DFT results

CuGaS2 [Pmm2, #25] was studied in WC, where its relative energy vs. I-42d ordering equals 8.494 meV/atom.